Simulation summary

compound, functional, remark, result
reaction Cr(CO)4(PF3)(g) + e⁻ → Cr(CO)4(g) + PF3⁻(g), B2GP-PLYP-D3(BJ)//ωB97X-D3(BJ), not checked against measurements, thermochemical threshold at 0 K 2.11 eV
CH3CH(CH3)NCHCH3 adsorbed on Al/Cu-terminated η2-CuAl(001) (axes b < c < a), detailed balance with unit sticking on rev-vdW-DF2, this method missed its lab check on binding energies, log10 of the desorption rate constant in s⁻¹ at 200 °C 0.9; log10 of the desorption rate constant in s⁻¹ at 300 °C 4.0; log10 of the desorption rate constant in s⁻¹ at 400 °C 6.2